DFT results

## h-BN-like bulk AlN (layers kept flat) with 4.17% cation-site Mg and 4.17% anion-site O substitution, zero external stress, random alloy modelled by one Al$_{46}$Mg$_2$N$_{46}$O$_2$ SQS
r2SCAN+rVV10 results
volume per cation site: 19.50 Å³
c/a ratio: 1.258

## monoclinic (P21/c) ZrO2 with Gd on 12.5% of the cation sites and compensating vacancies on 3.12% of the O sites, clamped to the polar phase's (001) plane at 0% biaxial strain, in its own lowest orientation, one quasi-random Zr28Gd4O62 cell
r2SCAN+rVV10 results
volume per cation site: 35.66 Å³
mean in-plane stress (positive if tensile): -0.8 GPa

## polar orthorhombic (Pca21) ZrO2 with Nd on 6.25% of the cation sites and compensating vacancies on 1.56% of the O sites, stress-free, one quasi-random Zr30Nd2O63 cell, uniform polarization reversal with oxygen crossing the cation planes, through Pbcm
r2SCAN+rVV10 results
remark: 4f levels left out
volume per cation site (at the transition state): 33.71 Å³
calculated band gap (at the transition state): 3.74 eV

## wurtzite ZnO containing 25 at.% cadmium relative to total cations, (0001) layer biaxially strained by -2%, one Zn$_{36}$Cd$_{12}$O$_{48}$ quasirandom cell, no configurational averaging
r2SCAN+rVV10 results
volume per cation site: 24.87 Å³
c/a ratio: 1.668
mean internal parameter u: 0.3706
mean in-plane stress (positive if tensile): -3.6 GPa

## cubic zinc-blende GaN with 16.7% of the cations substituted by Zn and 8.33% by Ta, zero external stress, random alloy modelled by one Ga$_{36}$Zn$_8$Ta$_4$N$_{48}$ SQS
r2SCAN+rVV10 results
volume per cation site: 23.36 Å³

## wurtzite Al$_{0.75}$Sc$_{0.25}$N containing 8.33 at.% indium relative to total cations, no applied stress, one quasirandom Al$_{32}$Sc$_{12}$In$_4$N$_{48}$ supercell, single-domain homogeneous reversal by way of the h-BN-type structure
r2SCAN+rVV10 results
volume per cation site (at the transition state): 22.11 Å³
c/a ratio (at the transition state): 1.278
calculated band gap (at the transition state): 2.38 eV

## polar orthorhombic (Pca21) HfO2 with Ce on 6.25% of the cation sites, with the dopants filling adjacent cation planes in turn, normal to the polar phase's c axis, stress-free, Hf30Ce2O64 cell, uniform polarization reversal with oxygen crossing the cation planes, through Pbcm
r2SCAN+rVV10 results
volume per cation site (at the transition state): 32.79 Å³
calculated band gap (at the transition state): 2.34 eV

## wurtzite AlN co-doped with Zn (8.33% of cation sites) and Ti (8.33% of cation sites), (0001) layer biaxially strained by -1%, one Al$_{40}$Zn$_4$Ti$_4$N$_{48}$ quasirandom cell, no configurational averaging
r2SCAN+rVV10 results
volume per cation site: 20.98 Å³
c/a ratio: 1.617
mean internal parameter u: 0.3803
mean in-plane stress (positive if tensile): -4.5 GPa